Simulation summary

Formula & System & Theory & Remark & Result \\
\hline
Co_5/RuAl(110) (clean surface) & minimum-energy piled-up or vertical arrangement & DFT (PBEsol) & - & shortest Co-Co distance within the cluster 2.28 Å; shortest distance to a surface Al atom 2.36 Å; net Bader charge on the cluster -0.72 e; net Hirshfeld spin moment on the cluster 9.3 μB; adhesion energy against the free cluster frozen in this shape (positive if bound) 11.19 eV \\
Co_2 cluster on α-cristobalite SiO2(101) (4.9 Si-H/nm²) & lowest-energy flat-lying configuration & r2SCAN+rVV10 & the flat form may be barely stable, or a saddle & shortest Co-Co distance within the cluster 2.19 Å; shortest distance to a surface H atom 1.58 Å; net Bader charge on the cluster 0.09 e; net Hirshfeld spin moment on the cluster 4.0 μB; adhesion energy against the free cluster frozen in this shape (positive if bound) 1.18 eV \\